Computed values

C_i near the SiO$_2$/4H-SiC(1$\bar{1}$00) interface, 0.9 Å into the 4H-SiC from interface 1, bonded to 3 C at charge +2, bonded to 3 C + 1 Si at charge -4
functional: HSE06 hybrid DFT
remark: one site in one model; the defect moves or rebonds away from this site
total spin moment in charge state -4: 0.00 μ_B
nearest-neighbour distance of the C atom (C–C), q = -4: 1.533 angstrom
atomic charge of C in the intrinsic atomic orbital basis, charge state -4: -0.27 e

H_i at the a-SiO$_2$/a-InGaZnO$_4$ interface (model no. 2), 3.5 Å from interface 2 in a-InGaZnO$_4$, bonded to 1 O for q = +1 and to 1 Ga + 1 In for q = -1
functional: HSE06 hybrid DFT
remark: one site in one model; its depth differs with its charge
total spin moment in charge state +1: 0.00 μ_B
shortest interatomic distance from the H atom to a bonded neighbour, O, charge state +1: 1.001 angstrom
atomic charge of H in the intrinsic atomic orbital basis, charge state +1: 0.37 e

an O vacancy with 2 N in place of 2 O beside it near the interface of amorphous Al2O3 on amorphous InGaZnO4, 0.7 Å into the amorphous InGaZnO4 from interface 2
functional: HSE06 hybrid DFT
remark: one site in one model; the defect moves or rebonds away from this site
total spin moment in charge state +1: 1 μ_B
peak single-atom spin from Hirshfeld population analysis, on N, in the +1 charge state: 0.72 μ_B

SiO$_2$ on Si(110), model 2, Si dangling bond (backed by three Si, a centre of the Pb family) near the interface, 2.2 Å from interface 2 on the Si side
functional: HSE06 hybrid DFT
remark: one site in one model
total spin moment in charge state 0: 1 μ_B
nearest-neighbour distance of the Si atom (Si–Si), q = 0: 2.266 angstrom
atomic charge of Si in the intrinsic atomic orbital basis, charge state 0: -0.01 e
peak single-atom spin from Hirshfeld population analysis, on Si, in the 0 charge state: 0.54 μ_B